DFT results

Within DFT-r2SCAN, tetragonal TiRu$_{2}$RhAl$_{2}$ (space group P4mm, tetragonal) is found to have a ΔE$_{f}$ of -0.92 eV/atom.
Within DFT-r2SCAN, cubic MoNi$_{3}$ (space group Pm$\bar{3}$n, cubic) is found to have a ΔE$_{f}$ of 0.00 eV/atom.
Within DFT-r2SCAN, orthorhombic Ag$_{2}$Te$_{3}$ (space group Immm, orthorhombic) is found to have a ΔE$_{f}$ of 0.03 eV/atom.
monoclinic C$_{4}$H$_{6}$N$_{10}$ (space group P2$_{1}$/c, monoclinic) was studied in DFT-r2SCAN (remark: doubtful: it includes the strain energy of another functional's geometry), where its ΔE$_{f}$ equals 0.02 eV/atom.
Within MACE-MPA-0 (machine-learned potential), orthorhombic Fe$_{2}$TlS$_{3}$ (space group Cmcm, orthorhombic) (remark: doubtful: it relaxed to a cell whose proportions differ from the given one's by over 8%) is found to have a ΔE$_{f}$ of -0.42 eV/atom.
cubic Rb$_{2}$NbI$_{6}$ (space group Fm$\bar{3}$m, cubic) was studied in DFT (LDA) (remark: doubtful: it includes the strain energy of another functional's geometry), where its ΔE$_{f}$ equals -1.23 eV/atom.
monoclinic Au$_{8}$InSn$_{2}$ (space group C2/m, monoclinic) was studied in TM, where its ΔE$_{f}$ equals -0.09 eV/atom.
Within BEEF-vdW, Cu2PbSeTe2 (space group Cmc21) (remark: doubtful: it includes the strain energy of another functional's geometry) is found to have a ΔE$_{f}$ of -0.11 eV/atom.
Within optB88-vdW, tetragonal Zn$_{2}$AlPN$_{4}$ (space group I$\bar{4}$, tetragonal) is found to have a ΔE$_{f}$ of -1.04 eV/atom.
Within DFT-r2SCAN, PtGeS (space group Pca21) is found to have a ΔE$_{f}$ of -0.69 eV/atom.
vacancy-ordered double perovskite Rb$_{2}$SeBr$_{6}$ was studied in DFT-HSE06, where its ΔE$_{f}$ equals -1.01 eV/atom.
Within DFT-PBEsol, NiAs-type IrSn is found to have a ΔE$_{f}$ of -0.23 eV/atom.
Within vdW-DF, pyrochlore Lu$_{2}$V$_{2}$O$_{7}$ (ferromagnetic configuration) (remark: doubtful: it includes the strain energy of another functional's geometry) is found to have a ΔE$_{f}$ of -3.12 eV/atom.
Na2InAlTe4 (space group I-4) was studied in vdW-DF3-opt2, where its ΔE$_{f}$ equals -0.60 eV/atom.
Within DFT-HSE06, Be2SnGePAs3 (space group P1) is found to have a ΔE$_{f}$ of -0.27 eV/atom.
Within RPA@PBEsol, cubic NaPbRhH$_{6}$ (space group F$\bar{4}$3m, cubic) (remark: doubtful: it includes the strain energy of another functional's geometry) is found to have a ΔE$_{f}$ of -0.06 eV/atom.